r²SCAN predicts that a (110)-oriented orthorhombic Ag9Cu surface (Pmmm) (6.9 Å film) (remark: doubtful) has a vacuum work function of 4.47 eV.
GGA-PBEsol predicts that Pd_Se (q = 0) in a sheet of PdSeO3 (40-atom cell) (remark: doubtful) has an E_vac − E_CBM of 4.71 eV.
GGA-PBEsol predicts that tetragonal Pd3Ni (I4/mmm) has an atomic volume of 13.7 Å³ per atom.
PET-OMat-S (machine-learned potential) gives trigonal CoNiCuAl2 (P3m1) an atomic volume of 13.3 Å³ per atom.
r2SCAN+D3(BJ) predicts that the (001) surface of Ca3VN3 (Cmcm) (12.5 Å film) has an ionization energy of 2.97 eV.
BEEF-vdW predicts that a (10-10)-oriented trigonal IrRhPd surface (P-3m1) (9.4 Å film) has a theoretical Eg of 0.00 eV.
r2SCAN+SOC predicts that a (001)-oriented tetragonal ZrAu surface (P4/nmm) (12.6 Å film) has a N(E) within ~0.2 eV of EF of 0.687 states/eV per atom.
vdW-DF2 gives the (010) surface of LaRu2B2 (Fddd) (9.1 Å film) a vacuum work function of 4.29 eV.
HSE predicts that Ge_In (site 2 of 7) in rhombohedral In7P6As (R3m) (1 in 21) (remark: doubtful: it includes the strain energy of another functional's geometry) has a ΔE_sub of 1.67 eV.
HSE gives Ba3PbMg2F12 (Amm2) a ΔHf of -3.67 eV per atom.
r2SCAN+rVV10 predicts that Co substituting for Cu (next to 4 Cu, 2 Ge and 6 Zn) in Cu6Zn5Ge (P2/m) (1 in 12) (remark: doubtful: the cells may differ in a second way, such as a distortion that only some of them made, so their differences needn't come from the stated change) has a ΔE_sub of 0.19 eV.
M06-SX predicts that V_Mo (q = 0) (site 1 of 4) in monoclinic Mo4S3Se3Te2 (Cm) (24-atom cell) has a theoretical widest DOS gap near the Fermi level EF of 0.323 eV and a theoretical occupied-unoccupied gap of 0.323 eV.
DFT-LDA predicts that hexagonal FeCo7 (P-6m2) has a N(E) within ~0.4 eV of EF of 1.317 states/eV per atom, a DOS spin polarization near EF of -22.76 % and a highest spin magnetic moment among all atomic sites of 2.100 μB.
PET-OMAD-S (machine-learned potential) gives the (010) surface of ScHf2Zr3N6 (C2/m) (4.8 Å film) a surface formation energy of 3.21 J/m^2.
DFT-LDA predicts that the (100) surface of Ti5In2Bi (I4/mmm) (4.2 Å film) has a N(E) within ~0.2 eV of EF of 1.299 states/eV per atom.
rVV10 predicts that a 2D sheet of trigonal HfSn2S6 (P-31m) (3 layers) (remark: doubtful: the cells may differ in a second way, such as a distortion that only some of them made, so their differences needn't come from the stated change) has an ionization energy of 6.68 eV.
GGA-PBEsol gives Mn_Ti (site 2 of 2) in tetragonal Ti2Ir2Co2ZnGa (P-4m2) (1 in 8) a N(E) within ~0.4 eV of EF of 0.440 states/eV per atom, a DOS spin polarization near EF of 43.37 %, a net spin magnetisation per cell of 7.218 μB and a highest spin magnetic moment among all atomic sites of 3.029 μB.
GGA-PBEsol predicts that H_i (q = 0) in monoclinic Fe2Co5Ni5 (C2/m) (36-atom cell) has a N(E) within ~0.4 eV of EF of 1.029 states/eV per atom, a DOS spin polarization near EF of -55.44 %, a net spin magnetisation per cell of 49.09 μB and a highest spin magnetic moment among all atomic sites of 2.663 μB.
HSE predicts that V_Mo (q = 0) (6-fold site) in monoclinic Mo10Si5P (C2) (32-atom cell, from the pure elements) (remark: doubtful: it includes the strain energy of another functional's geometry) has a defect formation enthalpy ΔHf of 1.27 eV.
evGW0@r2SCAN gives Br_F in monoclinic Ag2H2OFI (P2_1) (1 in 4) a theoretical widest DOS gap near the Fermi level EF of 3.137 eV and a theoretical occupied-unoccupied gap of 3.137 eV.
r²SCAN gives a (110)-oriented monoclinic W3Mo4 surface (C2/m) (12.9 Å film) a N(E) within ~0.2 eV of EF of 0.626 states/eV per atom.
GGA-PBEsol predicts that orthorhombic YScAl2O6 (Pmn2_1) has an incompressibility of 211 GPa.
r2SCAN+SOC predicts that the (001) surface of HfTi2Sb (Cmcm) (5.9 Å film) has a vacuum work function of 3.92 eV.
GGA-PBEsol gives monoclinic Mg8Pd2Ag4SnSi (C2/m) a N(E) within ~0.4 eV of EF of 0.292 states/eV per atom and an energy relative to the composition-weighted average of Mg4PdAg2Sn and Mg4PdAg2Si in their R-3m forms of 0.818 meV/atom.